Calculated properties

Q: What does HSE06 (relaxed in HSE06) give for the fluorine-on-oxygen substitutional defect in amorphous indium-gallium-zinc oxide (In:Ga:Zn molar ratio of 1:3:6) (at an O site originally bonded to Ga at 1.84 Å, Zn at 1.99 Å, Zn at 2.01 Å, Zn at 2.07 Å) (remark: a learned potential made the glass; not checked against measurements; one site in one model)?
A: The reaction energy of filling the O vacancy (negative if favourable) (from ½F2, charge 0 when empty and +1 when filled, Fermi level at the conduction band minimum) is -4.44 eV and the reaction energy of filling the O vacancy (negative if favourable) (from ½F2, charge +2 when empty and +1 when filled, Fermi level at the conduction band minimum) is -4.67 eV.

Q: What does rev-vdW-DF2//r²SCAN+rVV10 give for atomic H adsorbed on hydroxylated MgO(111), with 13.1 bridging OH per nm² (coverage 1.09 per nm²) (remark: not checked against measurements; a self-trapped state could be lower; the gap nearly closes, so it's sensitive to the cell and method)?
A: The adsorption energy (negative if bound) is -0.74 eV and the adsorption energy (against half a free H2 molecule) is 1.69 eV.

Task: estimate the ωB97M-V/SMD//B3LYP-D4 result for the aqueous cleavage of the B-O bond of BF2-OSi(OH)3 (a cluster model of borosilicate glass) by acid hydrolysis with H3O⁺ (3 further explicit waters, etchant at 1 mol/L, an alternative to the lowest path found, associative path) (remark: this method missed its lab check; probably too high, as the hydronium must stay beside the bond).
Answer: Gibbs energy barrier at 25 °C (largest rise from the reactants or any minimum reached first) 49.3 kJ/mol

Task: estimate the ωB97M-V//r²SCAN+rVV10 result for tricarbonyl(trimethylenemethane)ruthenium adsorbed on a full inhibitor layer of bis(dimethylamino)dimethylsilane (bound by SiMe2(NMe2)2 + H* → SiC4H12N* + C2H7N; 2.0 per nm²), less one molecule per cell, on amorphous TiO₂ with 4.1×10¹⁴ OH/cm² (1.46 nm² cell) (remark: not checked against measurements; one patch of a glass that a learned potential made).
Answer: molecular adsorption energy (negative if bound) -0.87 eV

Q: What does RPBE//r²SCAN+rVV10 give for the etch step *Ru + *O → RuO(g) (the Ru is an adatom, and takes O from the terrace) on Ru(0001) with 1.0×10¹⁴ O/cm² on its terrace (1.01 nm² cell) (remark: not checked against measurements; its electronic state is in doubt; the open-shell product is less sure)?
A: The reaction energy (to the separated products) is 4.25 eV, the desorption energy of the gaseous product is 4.05 eV and the desorption energy of the gaseous product (from its lowest adsorbed form found) is 4.59 eV.

Task: estimate the r²SCAN result for Si located at the Σ5 (001) twist grain boundary of fcc Rh (one solute atom per 0.72 nm²) (remark: only its sign was checked against measurements).
Answer: Rice-Wang change in the work of separation per solute atom (negative if embrittling) (solute at its most stable site on either fracture surface) -0.19 eV and change in the work of separation per area (solute at its most stable site on either fracture surface) -0.04 J/m²

Task: estimate the r²SCAN result for a Zn atom (bonded to 5 O; 3.28 Å from the defect) at an O vacancy holding one H (charge +1; as H on metal; the missing O was bonded to 1 In, 1 Ga and 1 Zn; nearest metals Zn at 1.7 Å, Ga at 2.0 Å, In at 2.6 Å, Ga at 3.1 Å and Ga at 3.2 Å) in amorphous In-Ga-Zn oxide (In:Ga:Zn = 1:3:2) (remark: not checked against measurements; a learned potential made the glass; without the cell's charged background, about 0.2 eV higher per unit of positive charge; with the core hole its sign may differ).
Answer: initial-state Zn 1s binding-energy shift (relative to its element's mean in the defect-free film) -0.14 eV and initial-state Zn 1s binding-energy shift (relative to the same atom without the defect) -0.08 eV

Q: What does HSE06 on r²SCAN+rVV10 geometries give for Nb- and N-doped o-ZrO₂ (Pca2₁), Nb on 12.5% of cation sites and N on 6.25% of anion sites (stress-free, one quasi-random Zr28Nb4O60N4 cell, uniform polarization reversal with the polar and spacer layers swapping roles)?
A: The calculated band gap (at the transition state) is 3.9 eV.

Q: What does rev-vdW-DF2 give for Si₂H₆ adsorbed on Br-precovered Mo(110) with 3.6 Br atoms per nm² (1.12 nm² cell) (remark: it may split as it lands)?
A: The net Bader charge on the adsorbate is -0.54 e, the work function change on adsorption is 0.20 eV and the highest harmonic wavenumber of the adsorbate is 2146 cm-1.

Q: What does r²SCAN ΔSCF on r²SCAN+rVV10 geometries give for a Hf atom (in C8H25HfN4; bonded to 4 N, and to 2 O of the surface) of reacted Hf(NMe2)4 (turned into C8H25HfN4 (with H from the slab, on Hf and O)) on OH-terminated m-HfO₂(001) (7.6 bridging OH nm⁻²) (coverage 0.95 per nm²) (remark: not checked against measurements; other products may be lower; less sure for a transition metal in a compound)?
A: The core-level Hf 4f7/2 binding-energy shift (relative to Hf bonded to 4 N in gaseous Hf(NMe2)4) is 0.90 eV, the initial-state part of the Hf 4f7/2 shift (relative to Hf bonded to 4 N in gaseous Hf(NMe2)4) is 1.82 eV and the final-state (screening) part of the Hf 4f7/2 shift (relative to Hf bonded to 4 N in gaseous Hf(NMe2)4) is -0.92 eV.

Q: What does r²SCAN give for Al at the Σ9 (111)/(-1-15)[1-10] asymmetric tilt grain boundary in fcc Cu (substituting for Cu 3.4 Å from the boundary plane, one solute atom per 1.00 nm²) (remark: this method missed its lab check)?
A: The segregation energy from a substitutional site in bulk Cu (negative if bound) is -0.02 eV.

Q: What does rev-vdW-DF2 give for CH₂CCH* dissociation to CH₂CC* and H* on the Mo/N termination of β-Mo₂N(001) (remark: the program warned about an electronic state)?
A: The C-H distance in the transition state (breaking bond) is 1.55 Å, the magnitude of the transition state's imaginary frequency (rigid slab) is 754 cm-1, the net Bader charge on the adsorbate in the transition state is -1.30 e and the zero-point correction to the forward barrier is -0.10 eV.